First-principles data

## Sn3GeO8 (Immm)
r²SCAN results
slope of the VB edge energy vs. temperature at room temperature in a fixed cell: 0.23 meV/K
zero-point renormalization of the valence band maximum at fixed lattice parameters: 207 meV
electron–phonon renormalisation of the valence band maximum at room temperature with fixed lattice parameters: 240 meV

## Cd3MgTe4 (P-43m)
r²SCAN results
temperature coefficient of the conduction band edge at room temperature (fixed lattice): -0.19 meV/K
CBM ZPR (fixed lattice): -19 meV
electron–phonon renormalisation of the conduction band minimum at room temperature with fixed lattice parameters: -67 meV

## antiperovskite Ca3BiN (Pm-3m)
r²SCAN results
temperature coefficient of the conduction band edge at room temperature (fixed lattice): -0.05 meV/K
CBM ZPR (fixed lattice): -29 meV
electron–phonon renormalisation of the conduction band minimum at room temperature with fixed lattice parameters: -35 meV

## Cu2CdSiTe2Se2 (Fmm2)
r²SCAN results
slope of the VB edge energy vs. temperature at room temperature in a fixed cell: 0.02 meV/K
zero-point renormalization of the valence band maximum at fixed lattice parameters: 10 meV
electron–phonon renormalisation of the valence band maximum at room temperature with fixed lattice parameters: 13 meV

## SiC (P3m1)
r²SCAN results
temperature coefficient of the conduction band edge at room temperature (fixed lattice): -0.09 meV/K
CBM ZPR (fixed lattice): -82 meV
electron–phonon renormalisation of the conduction band minimum at room temperature with fixed lattice parameters: -93 meV

## CuYBaTe3 (Cmcm)
r²SCAN results
slope of the VB edge energy vs. temperature at room temperature in a fixed cell: 0.04 meV/K
zero-point renormalization of the valence band maximum at fixed lattice parameters: 20 meV
electron–phonon renormalisation of the valence band maximum at room temperature with fixed lattice parameters: 27 meV

## SnTb2S5 (Pbam)
r²SCAN results
slope of the VB edge energy vs. temperature at room temperature in a fixed cell: 0.29 meV/K
zero-point renormalization of the valence band maximum at fixed lattice parameters: 63 meV
electron–phonon renormalisation of the valence band maximum at room temperature with fixed lattice parameters: 121 meV

## Pb3ZrTi2O9 (Cm)
r²SCAN results
slope of the VB edge energy vs. temperature at room temperature in a fixed cell: 0.32 meV/K
zero-point renormalization of the valence band maximum at fixed lattice parameters: 135 meV
electron–phonon renormalisation of the valence band maximum at room temperature with fixed lattice parameters: 196 meV

## CuPt-ordered GaAlAs2 (R3m)
r²SCAN results
temperature coefficient of the conduction band edge at room temperature (fixed lattice): -0.14 meV/K
CBM ZPR (fixed lattice): -19 meV
electron–phonon renormalisation of the conduction band minimum at room temperature with fixed lattice parameters: -51 meV

## ZnSr2SbN (P21/m)
r²SCAN results
slope of the VB edge energy vs. temperature at room temperature in a fixed cell: -0.01 meV/K
zero-point renormalization of the valence band maximum at fixed lattice parameters: 24 meV
electron–phonon renormalisation of the valence band maximum at room temperature with fixed lattice parameters: 21 meV

## In2Li2SiS6 (Cc)
r²SCAN results
temperature coefficient of the conduction band edge at room temperature (fixed lattice): -0.40 meV/K
CBM ZPR (fixed lattice): -90 meV
electron–phonon renormalisation of the conduction band minimum at room temperature with fixed lattice parameters: -170 meV

## 1T-HfS2 (P-3m1)
r²SCAN results
slope of the VB edge energy vs. temperature at room temperature in a fixed cell: 0.09 meV/K
zero-point renormalization of the valence band maximum at fixed lattice parameters: 67 meV
electron–phonon renormalisation of the valence band maximum at room temperature with fixed lattice parameters: 78 meV

## CdIn2SiAs4 (I-42m)
r²SCAN results
slope of the VB edge energy vs. temperature at room temperature in a fixed cell: 0.11 meV/K
zero-point renormalization of the valence band maximum at fixed lattice parameters: 18 meV
electron–phonon renormalisation of the valence band maximum at room temperature with fixed lattice parameters: 42 meV

## Bi2O2Se (bismuth oxyselenide) (I4/mmm)
r²SCAN results
temperature coefficient of the conduction band edge at room temperature (fixed lattice): 0.14 meV/K
CBM ZPR (fixed lattice): -34 meV
electron–phonon renormalisation of the conduction band minimum at room temperature with fixed lattice parameters: 11 meV

## SnZnAsP (I212121)
r²SCAN results
temperature coefficient of the conduction band edge at room temperature (fixed lattice): -0.13 meV/K
CBM ZPR (fixed lattice): -17 meV
electron–phonon renormalisation of the conduction band minimum at room temperature with fixed lattice parameters: -45 meV

## HgP2 (Pna21)
r²SCAN results
temperature coefficient of the conduction band edge at room temperature (fixed lattice): -0.25 meV/K
CBM ZPR (fixed lattice): -42 meV
electron–phonon renormalisation of the conduction band minimum at room temperature with fixed lattice parameters: -95 meV